Calculated properties

1. dissociation of NiOI into NiI and O in the gas phase: ωB97M-V//ωB97X-D3(BJ) (remark: not checked against measurements; the double hybrid and the other functionals disagree) BDE at 0 K 2.96 eV
2. the gas-phase dissociation ZrCl2I → ZrClI + Cl: r2SCAN-D4//ωB97X-D3(BJ) (remark: not checked against measurements) BDE at 0 K 5.26 eV
3. the gas-phase dissociation TaCl3(NEtMe) → TaCl2(NEtMe) + Cl: ωB97M-V//ωB97X-D3(BJ) (remark: not checked against measurements; a ground state's spin is unsure; spin-contaminated) BDE at 0 K 4.61 eV
4. dissociation of SiHCl₂Br into SiCl₂Br and H in the gas phase: CCSD(T)//ωB97X-D3(BJ) (remark: not checked against measurements) BDE at 0 K 3.88 eV
5. gas-phase dissociation GaCl2(dmae) → GaCl2 + dmae, dmae: 2-dimethylaminoethoxo: r2SCAN-D4//ωB97X-D3(BJ) (remark: not checked against measurements) BDE at 0 K 4.37 eV
6. gas-phase dissociation Si(NH2)(NMe2)3 → Si(NH2)(NMe2)2 + NMe2: r2SCAN-D4//ωB97X-D3(BJ) (remark: not checked against measurements) BDE at 0 K 3.83 eV
7. the gas-phase dissociation Hf(SiMe3)Cl3 → HfCl3 + SiMe3: ωB97M-V//ωB97X-D3(BJ) (remark: not checked against measurements) BDE at 0 K 2.75 eV
8. dissociation of PO₂F into POF and O in the gas phase: ωB97M-V//ωB97X-D3(BJ) (remark: not checked against measurements) BDE at 0 K 4.58 eV